compound & system & functional & remark & highest occupied level relative to that of the polar Pca2_1 phase, aligned at the anions [eV] & conduction band minimum relative to that of the polar Pca21 phase (aligned at the anions) [eV] \\
\hline
Y-W co-doped Pbcn Hf$_{0.5}$Zr$_{0.5}$O$_{2}$ (6.25 cat.% Y, 3.12 cat.% W) & relaxed lattice parameters and positions (zero stress), one Zr$_{15}$Hf$_{14}$Y$_{2}$WO$_{64}$ SQS, no configurational averaging & HSE06 on r2SCAN+rVV10 geometries & not checked against measurements & -0.33 & 0.23 \\
antipolar orthorhombic (Pbca) HfO2 with Tm on 12.5% of the cation sites and compensating vacancies on 3.12% of the O sites & stress-free, one quasi-random Hf28Tm4O62 cell & HSE06 on r2SCAN+rVV10 geometries & not checked against measurements; 4f levels left out & -0.08 & -0.05 \\
antipolar orthorhombic (Pbca) ZrO2 with Al on 3.12% of the cation sites and V on 3.12% of the cation sites & stress-free, one quasi-random Zr30AlVO64 cell & HSE06 on r2SCAN+rVV10 geometries & not checked against measurements & -0.10 & -0.14 \\
Sr/W co-substituted ZrO$_{2}$ (monoclinic, P21/c) with cation fractions of 6.25% and 6.25%, respectively & relaxed lattice parameters and positions (zero stress), one Zr$_{28}$Sr$_{2}$W$_{2}$O$_{64}$ SQS, no configurational averaging & HSE06 on r2SCAN+rVV10 geometries & not checked against measurements & -0.02 & -0.11 \\
antipolar orthorhombic Hf$_{0.5}$Zr$_{0.5}$O$_{2}$ (Pbca) with 3.12% of the cations replaced by Sc and 1.56% of the anions by H & relaxed lattice parameters and positions (zero stress), one Zr$_{16}$Hf$_{15}$ScO$_{63}$H SQS, no configurational averaging & HSE06 on r2SCAN+rVV10 geometries & not checked against measurements & -0.08 & -0.17 \\
charge-compensated K-doped tetragonal ZrO$_{2}$ (P42/nmc) with K on 6.25% of cation sites and vacancies on 4.69% of O sites & relaxed lattice parameters and positions (zero stress), one Zr$_{30}$K$_{2}$O$_{61}$ SQS, no configurational averaging & HSE06 on r2SCAN+rVV10 geometries & not checked against measurements; a more distorted form of the stress-free polar phase is lower; the tetragonal cell is distorted, and is tetragonal only on average; nearer to cubic than to tetragonal & 0.08 & 0.28 \\
Ca/Nb co-substituted ZrO$_{2}$ (monoclinic, P21/c) with cation fractions of 3.12% and 6.25%, respectively & relaxed lattice parameters and positions (zero stress), one Zr$_{29}$Nb$_{2}$CaO$_{64}$ SQS, no configurational averaging & HSE06 on r2SCAN+rVV10 geometries & not checked against measurements & -0.03 & -0.05 \\
Ba/W co-substituted ZrO$_{2}$ (monoclinic, P21/c) with cation fractions of 6.25% and 6.25%, respectively & relaxed lattice parameters and positions (zero stress), one Zr$_{28}$Ba$_{2}$W$_{2}$O$_{64}$ SQS, no configurational averaging & HSE06 on r2SCAN+rVV10 geometries & not checked against measurements & 0.02 & 0.14 \\
tetragonal (P42/nmc) HfO2 with Ca on 3.12% of the cation sites and Ta on 6.25% of the cation sites & stress-free, one quasi-random Hf29Ta2CaO64 cell & HSE06 on r2SCAN+rVV10 geometries & not checked against measurements; the tetragonal cell is distorted, and is tetragonal only on average & -0.05 & 0.05 \\
monoclinic (P21/c) Hf0.5Zr0.5O2 with Al on 3.12% of the cation sites, Gd on 3.12% of the cation sites and compensating vacancies on 1.56% of the O sites & stress-free, one quasi-random Hf15Zr15AlGdO63 cell & HSE06 on r2SCAN+rVV10 geometries & not checked against measurements; 4f levels left out & -0.03 & 0.10 \\
monoclinic (P21/c) Hf0.75Zr0.25O2 with uncompensated vacancies on 6.25% of the O sites & stress-free, one quasi-random Hf24Zr8O60 cell & HSE06 on r2SCAN+rVV10 geometries & not checked against measurements & -0.16 & -0.17 \\
Ga-V co-doped Pbcn HfO$_{2}$ (9.38 cat.% Ga, 9.38 cat.% V) & relaxed lattice parameters and positions (zero stress), one Hf$_{26}$Ga$_{3}$V$_{3}$O$_{64}$ SQS, no configurational averaging & HSE06 on r2SCAN+rVV10 geometries & not checked against measurements & -0.16 & 0.23 \\
antipolar orthorhombic (Pbca) HfO2 with N on 1.56% of the anion sites and H on 1.56% of the anion sites & Hf$_{32}$O$_{62}$NH cell at its equilibrium lattice parameters & HSE06 on r2SCAN+rVV10 geometries & not checked against measurements & 0.02 & -0.10 \\
Pbcn-HfO$_{2}$ containing 12.5 at.% Gd (cation basis) and 6.25 at.% F (anion basis) & relaxed lattice parameters and positions (zero stress), one Hf$_{28}$Gd$_{4}$O$_{60}$F$_{4}$ SQS, no configurational averaging & HSE06 on r2SCAN+rVV10 geometries & not checked against measurements; 4f levels left out & -0.21 & 0.25 \\
antipolar orthorhombic ZrO$_{2}$ (Pbca) with 3.12% of the cations replaced by La and 1.56% of the anions by Cl & relaxed lattice parameters and positions (zero stress), one Zr$_{31}$LaO$_{63}$Cl SQS, no configurational averaging & HSE06 on r2SCAN+rVV10 geometries & not checked against measurements & -0.09 & -0.11 \\
non-polar orthorhombic (Pbcn) HfO2 with La on 3.12% of the cation sites and P on 3.12% of the cation sites & stress-free, one quasi-random Hf30LaPO64 cell & HSE06 on r2SCAN+rVV10 geometries & not checked against measurements & -0.17 & 0.14 \\
Mg-Nb co-doped Pbcn HfO$_{2}$ (6.25 cat.% Mg, 12.5 cat.% Nb) & relaxed lattice parameters and positions (zero stress), one Hf$_{26}$Nb$_{4}$Mg$_{2}$O$_{64}$ SQS, no configurational averaging & HSE06 on r2SCAN+rVV10 geometries & not checked against measurements & -0.43 & 0.04 \\
nonpolar orthorhombic Pbcn polymorph of HfO$_{2}$ in which Al occupies 12.5% and Si occupies 6.25% of the metal sites while vacancies on 3.12% of the O sites maintain electroneutrality & relaxed lattice parameters and positions (zero stress), one Hf$_{26}$Al$_{4}$Si$_{2}$O$_{62}$ SQS, no configurational averaging & HSE06 on r2SCAN+rVV10 geometries & not checked against measurements & -0.04 & 0.23 \\